Computed values

Compound; Space group; System; Method; Remark; Result
the aqueous cleavage of the Si-O bond of SiF3-OHf(OH)3 (a cluster model of a silicate of Hf) by OH⁻; -; 3 further explicit waters, etchant at 1 mol/L, associative path; r2SCAN-D4/SMD//B3LYP-D4; "this method missed its lab check; the metal has fewer neighbors than in many solids, so may react far more easily than its film; the metal may hold too few waters; forms with a further bridge, which can be much lower, were left out"; "ΔG‡ at 25 °C (maximum rise in G from the reactants or any prior minimum) 42.7 kJ/mol; log10 of the Eyring rate constant per bond (s⁻¹) at 25 °C and 1 M etchant 5.3"
amorphous In-Ga-Zn oxide (In:Ga:Zn = 2:1:2); -; "O atom (of a hydroxyl; neighbours In at 2.10 Å (which has 5 O), In at 2.20 Å (6 O); H at 1.008 Å; 1.01 Å from the defect) at interstitial H (charge +1; as a hydroxyl; nearest metals Zn at 2.5 Å, In at 2.6 Å, In at 2.7 Å, Zn at 2.9 Å and In at 3.1 Å), 1 eV broadening, energy scale calibrated to ZnO's measured peak"; r2SCAN with half a core hole; "such values missed their lab check; a learned potential made the glass"; "E_onset (O K-edge, σ = 0.25 Mb) 532.49 eV; O K-edge XAS intensity-weighted average energy (IWAE, 528–548 eV) 539.88 eV; 1st peak energy in O K-XANES (of 4 peaks) 533.7 eV; O K-edge absorption peak energy (2nd of 4 peaks) 538.1 eV; O K-edge absorption peak energy (3rd of 4 peaks) 540.5 eV; O K-edge XANES peak energy (peak 4 of 4) 543.7 eV"
gaseous WOS; -; name: oxosulfidotungsten; binary-encounter-Bethe (BEB) theory on G0W0 levels//ωB97X-D3(BJ); "not checked against measurements; a ground state's spin is unsure; spin-contaminated"; "total ionization cross section at an incident electron energy of 70 eV 11.0 Å²; total ionization cross section at an incident electron energy of 100 eV 10.5 Å²; total ionization cross section at an incident electron energy of 200 eV 8.21 Å²; total ionization cross section at an incident electron energy of 500 eV 4.79 Å²; total ionization cross section at an incident electron energy of 1000 eV 2.90 Å²"
Co/Ni(2 ML)/Cu(100) (single adatom, pseudomorphic film); -; -; transition-state theory on PBEsol; "not checked against measurements; the added element's arrangement is assumed"; "per-path rate constant for hopping in the lowest-barrier direction at 25 °C 0.0078 s⁻¹; per-path rate constant for hopping in the lowest-barrier direction at 100 °C 6.9 s⁻¹; per-path rate constant for hopping in the lowest-barrier direction at 250 °C 16000 s⁻¹; per-path rate constant for hopping in the lowest-barrier direction at 400 °C 1.2e+06 s⁻¹"
interstitially incorporated O close to where the HfO2/SiO2 stack meets a strained Si0.5Ge0.5(001) layer pseudomorphic to Si; -; in amorphous SiO2, 0.1 Å from interface 1, where the upper (001) face of Si0.5Ge0.5 meets SiO2, in charge state 0 bonded to 2 Si, in charge state -2 to 2 Si; HSE06; "one site in one model; one charge is only metastable; the defect moves or rebonds away from this site; not converged with the cell's size; this method missed its lab check; includes rebonding"; ΔQ (0/-2) 20.0 amu^½ Å
B at the Cu/β-Si3N4 coincidence phase boundary, (111) plane of Cu against (0001) plane of β-Si3N4; -; one impurity atom per 0.50 nm², near-coincidence match of 9:1 surface cells, in-plane rotation 0°, misfit accommodated by straining Si3N4 -0.3% and -0.3%; r2SCAN; "this method missed its lab check; an idealized interface, with no sites tried inside the Si3N4; the fracture surfaces are metastable; may not be fully relaxed; the conductor would break within itself first; holds only for this coverage, as the guest rebuilds the face; includes a transfer of charge that parted faces wouldn't have"; "change in ideal work of separation per segregant atom, Rice-Wang thermodynamic model, segregant on the Si3N4 fracture surface (negative if embrittling) -2.02 eV; change in work of separation per unit area, solute on the Si3N4 fracture surface -0.65 J/m²"
H_i near SiO2/4H-SiC on the polar (0001) and (0001̄) faces (model 3); -; 0.1 Å into the amorphous SiO2 from interface 2, the C face, (000-1), of 4H-SiC against SiO2, bonded to 1 C at charge +1, bonded to 1 Si at charge -1; HSE06; one site in one model; "total spin magnetic moment (q = 0) 1 μB; shortest bond length of the H atom, to C, charge state 0 1.072 angstrom; IAO-based partial atomic charge on H at total charge 0 0.20 e; Hirshfeld spin moment of the Si atom carrying the most spin, charge state 0 0.60 μB"
Ba,Mo co-doped antipolar orthorhombic Pbca HfO2 with 6.25% Ba and 6.25% Mo on the cation sites; -; fully relaxed, single Hf28Ba2Mo2O64 SQS; LDA; not checked against measurements; "smallest of the three pseudocubic lattice parameters 5.003 angstrom; intermediate pseudocubic lattice parameter 5.050 angstrom; longest cell edge in the pseudocubic setting 5.196 angstrom"
the reaction Al(Me-amd)I2* → AlI2* + Me-amd* on Al-terminated NiAl(100); -; Me-amd: N,N'-dimethylacetamidinate; harmonic transition-state theory on optB88-vdW//rev-vdW-DF2; "the same calculation in rev-vdW-DF2 missed its lab check on barriers; an adsorbate has partly split; the surface itself rearranges; only an estimate, as no saddle converged; further bonds break past the saddle"; log10 of the backward rate constant in site⁻¹ s⁻¹ at 300 °C and unit coverages 3.5
ZrSiO4; I41/amd; La on Zr's site next to a vacancy of O, charge 0, spin 1/2, about Cs symmetry, nucleus: La with 7 O at 2.31 to 2.45 Å, part of the defect, 3.62 Å from the atom with the most spin; DD-PBE0 on HSE06 geometries; this charge is never the stable one; Voronoi spin population of the atom 0.075 electrons
O vacancy near the interface of orthorhombic Hf0.5Zr0.5O2(100) on amorphous Al2O3; -; 5.1 Å into the amorphous Al2O3 from interface 1, total charge +1, reaction: H in the O vacancy → the vacancy + H on a nearby anion; r2SCAN; "one path at one site in one model; an end point may not be fully relaxed; not checked against measurements"; "forward energy barrier 3.05 eV; energy of the transition state relative to the final state 0.31 eV; ΔE = E_final − E_initial 2.74 eV"
corundum (Al2O3); -; nitrogen dopant on an oxygen site paired with the copper interstitial (N_O–Cu_i), charge +2, spin 1, about C1 symmetry, nucleus: Al with 5 O at 1.81 to 2.03 Å, 1 N at 1.95 Å and 1 Cu at 2.26 Å, 2.26 Å from the atom with the most spin; r2SCAN on HSE06 geometries; the isotropic part lacks core polarization; "a_iso(²⁷Al) -5.03 MHz; b(²⁷Al) = (A_∥ − A_iso)/2 0.88 MHz"
product complex of the vapor-phase ligand redistribution ZrHF3 + SiH4 → ZrH2F2 + SiH3F; -; spin-zero state; ωB97X-D3(BJ); -; "entropy change from the isolated reactants at 298 K and 1 bar -118.3 J/(mol K); Hirshfeld partial charge summed over the first reactant's atoms -0.09 e"
transition state for inward diffusion of O at Ti5Si3(0001) with mixed Si/Ti termination; -; 2.1 × 10¹⁴ O atoms/cm², between the preferred subsurface site in the top 2.15 Å and the preferred site 2.15–4.3 Å deep; rev-vdW-DF2; -; "lower of the two O vibrational frequencies perpendicular to the path (host atoms fixed) 429 cm-1; higher of the two O vibrational frequencies perpendicular to the path (host atoms fixed) 645 cm-1"
amorphous indium gallium oxide with an atomic In:Ga ratio of 1:5; -; "Ga atom (bonded to 4 O; 3.74 Å from the defect) at an O vacancy (charge 0; the missing O was bonded to 3 Ga; nearest metals Ga at 1.4 Å, Ga at 1.7 Å, Ga at 2.1 Å, Ga at 3.1 Å and Ga at 3.6 Å)"; r2SCAN; "not checked against measurements; a learned potential made the glass; with the core hole its sign may differ"; "initial-state Ga 1s core-level binding energy shift relative to the Ga average in the defect-free film -0.16 eV; initial-state ΔBE(Ga 1s) vs. the same atom without the defect 0.09 eV"
cubic GaP; -; gold interstitial (Au_i), in the lowest-energy configuration along its migration path; PBEsol; "a rival form or path lies close; not checked against measurements"; "Ω_rel for q = +1 with E_F at the valence-band maximum 23.3 Å^3; V_rel (q = +1, E_F = CBM) 19.9 Å^3"